mTASK run on MgZnC2N4 [R-3m, rhombohedral], 1/1 SL finished: calculated Eg = 4.37 eV
WC run on InGaBiAs [Pmm2, orthorhombic], 1/1 SL finished: calculated Eg = 0.00 eV
DFT-PBEsol run on CsRbCu2SSe [Amm2, orthorhombic], 1/1 SL finished: cell volume per atom = 32.5 Å³ per atom
HSE06+D3(BJ) run on ordered Ta0.5Nb0.5S2 [P-3m1, trigonal], 2/2 SL finished: heat of formation = -1.28 eV atom⁻¹
r2SCAN+D3(BJ) run on SiGeS2Se2 [C2/m], 1 + 1 superlattice finished: heat of formation = -0.49 eV atom⁻¹
AM05 run on TaNbAu8Ag2 [P4/mmm, tetragonal], 1/1 SL (remark: doubtful: it includes the strain energy of another functional's geometry) finished: heat of formation = -0.08 eV atom⁻¹
DFT-r2SCAN run on YSiGe [P6/mmm, hexagonal], 3/3 SL finished: cell volume per atom = 20.4 Å³ per atom
MS-PBEl run on Ta5V5Ru2 [Pmmm], 1 + 1 superlattice finished: mean density of states in a window of roughly ±0.4 eV centred on EF = 0.945 states/eV per atom
DFT-r2SCAN run on LaYN2 [P4/mmm, tetragonal], 1/1 SL finished: cell volume per atom = 16.7 Å³ per atom
DFT-PBEsol run on MnNiN [P21212], 2 + 2 superlattice finished: cell volume per atom = 9.2 Å³ per atom
DFT-PBEsol run on Zr2V3W [R-3m] finished: C33 = 242.6 GPa, C44 = 38.22 GPa, Poisson's ratio νH in the Hill approximation = 0.398, isotropic aggregate VP = 5.032 km s⁻¹, shear sound speed (polycrystalline) = 2.069 km s⁻¹, elastic-constant Debye temperature TD = 273.8 K
DFT-r2SCAN run on Y2Pt2NiPdIn2 [P3m1, trigonal], 2/2 SL finished: heat of formation = -0.88 eV atom⁻¹